| Crystal | System | Method | Remark | Result |
|---|---|---|---|---|
| clean Al(111) surface | band of the antisymmetric C-H stretch of CH3 bonded to Si (the lower in wavenumber of 2 such; 4 modes per cell) at the reacting site after the step SiMe3(NMe2) → SiMe3* + NMe2*, cell covering 1.1 square nanometres | r2SCAN+rVV10 | such values missed their lab check in r2SCAN+rVV10; the product may have lower forms | harmonic wavenumber of the band's lowest mode 3063 cm-1; harmonic wavenumber of the band's highest mode 3082 cm-1 |
| Si(100)-(2×1) with coadsorbed NH2 and H (one pair per dimer, all NH2 along one edge of the dimer row) | band of the scissor of CH2 bonded to C and N (mixed with the antisymmetric deformation of CH3 bonded to C; 2 modes per cell) at the reacting site after the step N-H* + Hf(NEtMe)4 → N-Hf(NEtMe)3* + HNEtMe, cell covering 1.2 square nanometres | r2SCAN+rVV10 | the product may have lower forms | harmonic wavenumber of the band's lowest mode 1459 cm-1; harmonic wavenumber of the band's highest mode 1464 cm-1 |
| amorphous SiO2 surface with 4.1 OH groups per nm² | band of the bend of CH bonded to two C and Ru (mixed with the C-C stretch of CH bonded to two C and Ru; the highest in wavenumber of 4 such; 2 modes per cell) at the reacting site before the step O-H* + O-Ru(C5H5)* → (O)2Ru* + CpH (earlier: RuCp2 binds at O-H and loses Cp as CpH), cell covering 1.5 square nanometres | r2SCAN+rVV10 | such values missed their lab check in r2SCAN+rVV10; one small patch, and a learned potential made the glass | harmonic wavenumber of the band's lowest mode 1414 cm-1; harmonic wavenumber of the band's highest mode 1429 cm-1 |
| amorphous InGaZnO4 surface with 6.9 OH groups per nm² | band of the twist of CH2 bonded to C and O (3 modes per cell) at the reacting site after the step O-H* + Si(OEt)4 → O-Si(OEt)3* + EtOH, cell covering 1.2 square nanometres | r2SCAN+rVV10 | such values missed their lab check in r2SCAN+rVV10; one small patch, and a learned potential made the glass; the product may have lower forms | harmonic wavenumber of the band's lowest mode 1312 cm-1; harmonic wavenumber of the band's highest mode 1322 cm-1 |
| NH2/H-terminated AlN(10-10) (one NH2 on each surface Al, one H on each surface N) | band of the rock of NH2 bonded to Al (the lower in wavenumber of 2 such; 2 modes per cell) at the reacting site after the step N-H* + HfCl4 → N-HfCl3* + HCl, cell covering 0.9 square nanometres | r2SCAN+rVV10 | noisy force constants; the product may have lower forms; less sure, as it couples to atoms that were held | harmonic wavenumber of the band's lowest mode 681 cm-1; harmonic wavenumber of the band's highest mode 692 cm-1 |
| hydroxylated α-Al2O3(0001), with 15.3 bridging OH per nm² | band of the umbrella of CH3 bonded to C (2 modes per cell) at the reacting site after the step Ru(dmbd)(CO)3 → Ru(dmbd)(CO)2* + CO (dmbd = 2,3-dimethylbutadiene), 1.4 nm² cell | r2SCAN+rVV10 | such values missed their lab check in r2SCAN+rVV10; the product may have lower forms | harmonic wavenumber of the band's lowest mode 1396 cm-1; harmonic wavenumber of the band's highest mode 1400 cm-1 |
| hydroxylated m-HfO2(001) (7.6 μ-OH per nm²) | band of the bend of OH bonded to two Hf (the 2nd highest in wavenumber of 5 such; 4 modes per cell) at the reacting site before the step O-H* + HfCl4 → O-HfCl3* + HCl, cell covering 1.1 square nanometres | r2SCAN+rVV10 | such values missed their lab check in r2SCAN+rVV10 | harmonic wavenumber of the band's lowest mode 720 cm-1; harmonic wavenumber of the band's highest mode 732 cm-1 |
| clean Mo(110) surface | band of the antisymmetric C-H stretch of CH3 bonded to N (2 modes per cell) at the reacting site after the step NMe2* → MeN=CH2* + H* (earlier: NMe2 is adsorbed alone), cell covering 1.1 square nanometres | r2SCAN+rVV10 | such values missed their lab check in r2SCAN+rVV10; the product may have lower forms | harmonic wavenumber of the band's lowest mode 3047 cm-1; harmonic wavenumber of the band's highest mode 3073 cm-1 |
| β-Si3N4(0001) functionalized with NH2 at 6.0/nm² and NH at 6.0/nm² | band of the symmetric B-H stretch of BH2 bonded to B and N (2 modes per cell) at the reacting site after the step N-H* + B2H6 → N-B2H5* + H2, cell covering 1.5 square nanometres | r2SCAN+rVV10 | such values missed their lab check in r2SCAN+rVV10; the product may have lower forms | harmonic wavenumber of the band's lowest mode 2509 cm-1; harmonic wavenumber of the band's highest mode 2524 cm-1; harmonic wavenumber (as seen by a field normal to the surface) 2521 cm-1; harmonic wavenumber (as seen by a field parallel to the surface) 2509 cm-1 |